Simulation summary

Q: What does DFT (LDA) give for the (100) facet of orthorhombic Sc<sub>2</sub>MnRh<sub>3</sub> (Cmmm) (film 4.4 angstroms in thickness) (remark: doubtful: it includes the strain energy of another functional's geometry)?
A: The E<sub>surf</sub> is 2.1 J m⁻².